Calculated properties

At the r2SCAN level, Gd$_{3}$GaO (No. 221) (under uniaxial strain of -1.2% in the [001] direction) (remark: not the ground state) shows a calculated band gap E$_{g}$ of 0.0 eV.
According to DD-RSH-CAM, HfSnO$_{4}$ (No. 65) has a calculated minimum vertical band gap of 5.548 eV.
According to HSE06+D3(BJ), PN2F5 (Immm) (remark: without LO-TO splitting) has a highest-frequency Γ mode without LO–TO splitting of 2477 cm⁻¹.
According to HSE06, Si2Ge3C (Cm) has an E$_{f}$ of 0.2 eV atom⁻¹.
According to r²SCAN+D3(BJ)-ATM, V$_{2}$AlC MAX phase (No. 194) (under biaxial strain of -1.5% in the (10-10) plane, other dimensions fixed) has a N(E) within ~0.2 eV of E$_{F}$ of 0.510 states/eV per atom, a strain-induced change in total energy of 7.812 meV/atom and an average in-plane stress (tensile positive) of -7.562 GPa.
According to HSE06, VGaO3 (R-3) has a calculated band gap E$_{g}$ of 2.5 eV.
According to HSE06, SnCd$_{4}$Se$_{5}$ (No. 82) (remark: without LO-TO splitting) has a highest-frequency Γ mode without LO–TO splitting of 178 cm⁻¹.
According to PBEsol, Pb$_{3}$Zn$_{2}$S$_{4}$Te (No. 160) has a volume of 29 Å^3/atom.
At the HSE06+D3(BJ) level, AgC$_{2}$Se$_{2}$O$_{6}$F$_{6}$ (No. 2) shows a N(E) within ~0.4 eV of E$_{F}$ of 0.132 states/eV per atom.
According to PBEsol, ZnAu$_{2}$Sn (No. 225) (using the MgAu$_{2}$Sn cell parameters) has a N(E) within ~0.2 eV of E$_{F}$ of 0.399 states/eV per atom, a mean Fermi velocity ⟨v$_{F}$⟩ of 11.38 10⁵ m/s, a direction-averaged ω$_{p}$ of 8.766 eV and an orientation-averaged ρλ product of 7.755 10⁻¹⁶ Ω m².
According to PBEsol, Si$_{7}$C (No. 121) (under an applied pressure of 2.5 GPa) has a lowest zone-center optical phonon frequency (negative if imaginary) of 150.4 cm⁻¹, a Tr(κ$_{L}$)/3 at room temperature of 73.98 W m-1 K-1, a lattice thermal conductivity perpendicular to the c axis at room temperature of 77.99 W m-1 K-1, a lattice thermal conductivity in the c direction at room temperature of 65.97 W m-1 K-1 and a mean κ$_{lat}$ of the monoisotopic crystal at room temperature of 77.30 W m-1 K-1.
At the PBEsol level, ordered Hg$_{0.2}$Mg$_{0.8}$S$_{0.2}$Se$_{0.8}$ (No. 160) shows a volume of 26 Å^3/atom.
At the LAK level, FeB-type TiSi (+0.5% biaxial strain parallel to (001)) shows a volume of 15 Å^3/atom.
According to r2SCAN, Na$_{3}$AgAu$_{2}$C$_{6}$ (No. 12) has a mean separation ⟨d⟩ between silver and its 2 closest neighbors of 2.037 Å and a mean separation ⟨d⟩ between gold and its 2 closest neighbors of 1.983 Å.
According to rev-vdW-DF2, GeBi$_{2}$Se$_{4}$ (No. 166) (under an applied pressure of 1.5 GPa) has a volume of 26 Å^3/atom.
According to rMS-RPBEl, SnAs (No. 194) has a N(E) within ~0.2 eV of E$_{F}$ of 0.218 states/eV per atom and a mean Fermi velocity ⟨v$_{F}$⟩ of 6.592 10⁵ m/s.